First-principles data

The jump of one solute Cu atom into a neighboring Au vacancy in cubic Au (Fm-3m, #225) (hop length 2.92 Å, hop vector (0, 0.5, 0.5) in units of the lattice vectors a, b, c) was studied in DFT (r2SCAN) (remark: not checked against measurements), where its energy barrier equals 0.42 eV.

Within r2SCAN+rVV10, an N atom (bonded to H and 2 C) of intact adsorbed imidazole on TiN(100) (clean surface) (coverage = 0.86/nm2) is found to have a bond length N-H of 1.00 Å, a shortest bond length N-C of 1.35 Å, a longest bond length N-C of 1.37 Å and a height above the adsorbate-free surface's top heavy atom of 4.3 Å.

Within ωB97M-V//ωB97X-D3(BJ), the gas-phase dissociation MoCl2⁺ → MoCl + Cl⁺ (remark: not checked against measurements) is found to have a dissociation energy at 0 K of 8.23 eV.

A surface Ru atom (bonded to H, 6 Al and 4 Ru, and to Si of the adsorbate; 0.1 Å above the adsorbate-free surface's top heavy atom; one of 2 alike) beside reacted SiH2Cl2 (split into ClSi (on Ru), 2 × H (on Ru) and Cl (on Al and Ru)) on RuAl(110) (clean surface) (coverage = 1.00/nm2) was studied in RPBE ΔSCF on r2SCAN+rVV10 geometries (remark: its lab check passed, but had no case like this; other products may be lower), where its core-level Ru 3d5/2 binding-energy shift (relative to the substrate's own line) equals 0.34 eV.

Within PBEsol + non-self-consistent spin-orbit coupling on rescaled r2SCAN geometries, a free-standing 4.98 nm thick (111) film of cubic Ag (Fm-3m, #225) (number of atomic layers N = 21) is found to have a density of states at the Fermi level of 0.269 states/(eV atom).

Within RPBE ΔSCF on r2SCAN+rVV10 geometries, a surface Cu atom (bonded to 9 Cu, and to Ge of the adsorbate; 0.1 Å below the adsorbate-free surface's top heavy atom) beside reacted GeBr4 (split into Br2Ge (on Cu) and 2 × Br (on Cu)) on clean (111) surface of copper (coverage = 1.14/nm2) (remark: its lab check passed, but had no case like this; other products may be lower) is found to have a core-level Cu 2p3/2 binding energy (from the Fermi level, calibrated to one measured line) of 933.12 eV and a core-level Cu 2p3/2 binding-energy shift (relative to the substrate's own line) of 0.31 eV.

atomic O adsorbed on bare TaC(100) (coverage 0.78 per nm²) was studied in r2SCAN+rVV10 (remark: a bond of the surface opens), where its shortest bond from adsorbate O to surface Ta equals 1.73 Å.

Within detailed balance with unit sticking on r2SCAN+rVV10//rev-vdW-DF2, SiH3Br adsorbed on the Si-terminated (10-11) surface of hexagonal MoSi2 (remark: the same calculation in rev-vdW-DF2 missed its lab check on binding energies) is found to have a log10 of the desorption rate constant in s⁻¹ (200 °C) of 11.7, a log10 of the desorption rate constant in s⁻¹ (300 °C) of 12.2 and a log10 of the desorption rate constant in s⁻¹ (400 °C) of 12.5.

Within B2GP-PLYP-D3(BJ)//ωB97X-D3(BJ), the gas-phase dissociative electron attachment e⁻ + SeHI → SeH⁻ + I (remark: not checked against measurements) is found to have a thermochemical threshold energy at 0 K of -0.39 eV.

Within r2SCAN + harmonic transition-state theory, near-interface Si dangling bond (back bonds: 2 Si, 1 O) in a HfO2/SiO2/Si(001) stack (0.6 Å into the Si from interface 1, the upper (001) face of Si against SiO2, total charge 0, reaction: Si-Cl + H2O → Si-OH + HCl) (remark: one path at one site in one model; the bonds that change differ from those named; only H's modes are counted, with one too many at the saddle; no tunnelling; not checked against measurements) is found to have a kinetic isotope effect on the forward rate, hydrogen over deuterium (at 125 °C) of 2.6, a kinetic isotope effect on the forward rate, hydrogen over deuterium (at 400 °C) of 1.7, a kinetic isotope effect on the reverse rate, hydrogen over deuterium (at 125 °C) of 1.1 and a kinetic isotope effect on the reverse rate, hydrogen over deuterium (at 400 °C) of 1.1.

An O atom (bonded to 2 In and 1 Ga at 1.80 to 2.15 Å) in amorphous In-Ga oxide (In:Ga = 1:2) (defect-free, quenched sample 1) was studied in LAK on r2SCAN geometries (remark: such values missed their lab check; a learned potential made the glass), where its quadrupole coupling C_Q of ¹⁷O equals 4.20 MHz.

Within hybrid DFT (HSE06), Bi substituting for Hf in zircon-type HfSiO4 (remark: a charge may not be stable; this method missed its lab check on levels) is found to have a zero phonon line (electron capture at charge 0) of 5.15 eV, a relaxation energy (electron capture at charge 0) of 1.00 eV, a mean phonon energy (electron capture at charge 0) of 92 meV, a lower bound on the Huang Rhys factor (electron capture at charge 0) of 10.9, a classical barrier to nonradiative capture (electron capture at charge 0) of 4.27 eV and an emission peak if radiative (electron capture at charge 0) of 4.14 eV.

Within DD-r2SCAN + one-dimensional multiphonon theory with HSE06 coupling, Nb on Si's site in beta-Si3N4 (P63/m) (net spin 2 μB at charge -1 and 1 μB at charge -2) (remark: such values missed their lab check badly, and real capture can be far faster) is found to have a direct multiphonon capture cross-section at 300 K (electron capture at charge -1) of 3.9e-17 cm².

Within r2SCAN on r2SCAN+rVV10 geometries, 2H-WS2:Nb (P63/mmc, [Nb] = 7.7×10²⁰ cm⁻³, 4.17% of W sites) (non-SOC calculation, bulk layered phase, ordered array of charge-neutral dopants, undoped lattice constants from r2SCAN+rVV10) (remark: not checked against measurements) is found to have a shift of the valence band edge on doping (aligned at the host's cores) of 0.080 eV, a spectral weight kept by the valence band edge of 97 %, a share of the valence band edge on Nb of 3.7 %, a shift of the conduction band edge on doping (aligned at the host's cores) of 0.034 eV, a spectral weight kept by the conduction band edge of 97 % and a share of the conduction band edge on Nb of 0.9 %.

H2 on Ni/Si-terminated NiSi(111) with 2.6 preadsorbed Si atoms per nm² (slab area 1.16 × 10⁻¹⁴ cm² per cell) was studied in RPBE//rev-vdW-DF2 (remark: the same calculation in rev-vdW-DF2 missed its lab check on clean surfaces), where its adsorption energy (negative if bound) equals 0.02 eV and its change in adsorption energy from the clean surface (positive if weaker) equals 0.00 eV.

an adsorbed layer of nitrogen atoms on ScSi(010) (Sc/Si-terminated, unit cell with c < a < b) (slab area 1.16 × 10⁻¹⁴ cm² per cell) was studied in rev-vdW-DF2 (remark: not checked against measurements), where its mean formation energy per adsorbate (0.9 per nm², against N2(g)) equals -0.95 eV.

Ba on C's site in 3C-SiC (F-43m) (with the pure elements as reservoirs) was studied in rev-vdW-DF2 with HSE06 band edges (remark: not converged with the cell's size; an unsure finite-size correction; not checked against measurements), where its formation energy with Fermi level in mid gap equals 10.51 eV and its most stable charge with Fermi level in mid gap equals 3 e.

Within rev-vdW-DF2, an interstitial C atom beneath the Ir(100) surface (1.7 C atoms/nm², lowest-energy site within 2.15 Å below the surface) (remark: this method missed its lab check on pure metals; the real surface reconstructs, unlike this one) is found to have an absorption energy (C taken from gaseous CH4 minus 2 H2, negative if exothermic) of 3.43 eV and an energy relative to C on the surface of 2.53 eV.

Within HSE06-D3//r2SCAN+rVV10, acetic acid adsorbed on bare α-Al2O3(0001) (coverage 0.73 per nm², reacted: split into C2H3O2 (on Al) and H (on O), 1 O-H bond opened) (remark: other products may be lower) is found to have a reactive adsorption energy from the gas (negative if exothermic) of -2.36 eV.

the gas-phase insertion AlF3 + SiH2 → Al(SiH2F)F2 was studied in ωB97M-V//ωB97X-D3(BJ), where its reaction enthalpy at 298 K equals -168.8 kJ/mol, its Gibbs energy of reaction at 100 °C and 1 bar equals -119.6 kJ/mol, its Gibbs energy of reaction at 200 °C and 1 bar equals -105.8 kJ/mol, its Gibbs energy of reaction at 300 °C and 1 bar equals -91.9 kJ/mol and its Gibbs energy of reaction at 400 °C and 1 bar equals -78.2 kJ/mol.

Within r2SCAN+rVV10, the reaction Hf* + 4 F* + 4 C2H6(g) → Hf vacancy + Hf(C2H5)4(g) + 4 HF(g) at a top Hf atom (originally bonded to 5 F and 1 O) on amorphous HfO2 with 6.7×10¹⁴ F atoms/cm² (periodic surface cell, 1.19 nm² in area) (remark: this method missed its lab check on which materials etch; one patch of a glass that a learned potential made; the surface is metastable, as it has a lower form) is found to have an overall reaction energy per atom removed of 14.47 eV.

an m-Hf0.5Zr0.5O2 (100) slab in vacuum (P21/c, 6 cation layers) (hafnium and zirconium occupying alternate planes, 1 HCl added to each face of the 27 Å² cell) was studied in LDA on r2SCAN+rVV10 geometries (remark: not checked against measurements), where its surface energy (mean of both faces, relative to the crystal and free HCl at 0 K) equals 0.62 J/m², its energy relative to the bulk monoclinic (P21/c) phase and free HCl at 0 K equals 178.4 meV per cation and its energy change from the bare film (per HCl taken up, negative if favorable) equals -2.213 eV.

Within harmonic transition-state theory on r2SCAN+rVV10//rev-vdW-DF2, splitting of chemisorbed SiHI into adsorbed SiH and an iodine adatom on Si-terminated NbSi2(10-12) (remark: the same calculation in rev-vdW-DF2 missed its lab check on barriers; the saddle is mainly another motion than the bond's breaking) is found to have a log10 of the forward rate constant in s⁻¹ (200 °C) of 6.8, a log10 of the forward rate constant in s⁻¹ (300 °C) of 7.8, a log10 of the forward rate constant in s⁻¹ (400 °C) of 8.5 and a log10 of the backward rate constant in s⁻¹ (300 °C, per site at unit coverages) of 1.0.

Within rev-vdW-DF2, gaseous Gd(iPr-guan)3 (from the crystal with space group P-1, 2 formula units per primitive cell) is found to have a dipole moment of 0.03 D, a lowest harmonic wavenumber of 30 cm-1 and a mean Gd-N bond length of 2.410 Å.

Within rev-vdW-DF2, an ordered monolayer of the thiol C12H23F3S (R-SH → RS* + ½ H2, R = 12,12,12-trifluorododecyl) on bare W(110) (4.72 molecules per nm², 1 per cell) is found to have a number of gauche bonds in the tails of 0 per cell, a mean number of bonds to the surface of 3 per molecule and a mean bond length from the molecule's S to the surface's W of 2.48 Å.

the gas-phase dissociative electron attachment e⁻ + Sn(iPr)(NMe2)3 → Sn(iPr)(NMe2)2 + NMe2⁻ was studied in PBE0-D3(BJ)//ωB97X-D3(BJ) (remark: not checked against measurements), where its thermochemical threshold energy at 0 K equals 1.92 eV.

Within ωB97M-V//ωB97X-D3(BJ), the unimolecular decomposition WO2I2⁻ → I + WO2I⁻ in vacuum (remark: not checked against measurements; includes a large, rough spin-orbit shift; spin-contaminated) is found to have a dissociation energy at 0 K of 3.05 eV.

the C-covered Rh(111) surface at θ = 0.25 ML was studied in r2SCAN+rVV10 (remark: the slab's magnetism may be an artefact; the added element's arrangement is assumed), where its work function equals 5.70 eV.

Within ωB97M-V//ωB97X-D3(BJ), the gas-phase dissociation TiCl4(OMe2) → TiCl4 + Me2O (remark: not checked against measurements) is found to have a bond dissociation energy at 0 K of 0.41 eV.

a single Cu adatom on Ta(110) with Mo in a quarter of its top layer was studied in RPBE (remark: not checked against measurements; the added element's arrangement is assumed), where its hopping diffusion barrier in the easiest direction equals 0.356 eV.

Within r2SCAN+rVV10, the reaction SnCl4(g) + H* → SnCl3* + HCl(g) (exchange with a surface group; the two bonds swap partners) at a surface Si atom on H-covered Si(111) (1.15 nm² cell) (remark: its k-points omit Γ, so the gap may be too wide) is found to have a highest occupied level of the slab (before the step, relative to vacuum) of -5.00 eV and a lowest unoccupied level of the slab (before the step, relative to vacuum) of -3.74 eV.

Within CCSD(T)//ωB97X-D3(BJ), the gas-phase dissociative ionization e⁻ + BMe(PH3) → BMe⁺ + PH3 + 2 e⁻ (remark: not checked against measurements; a ground state's spin is unsure) is found to have a thermochemical threshold energy at 0 K of 8.88 eV.